Calculated properties

Task: estimate the vdW-DF-C09 result for ordered Sr0.5Ca0.5S (space group I4_1/amd, No. 141).
Answer: formation energy -2.48 eV per atom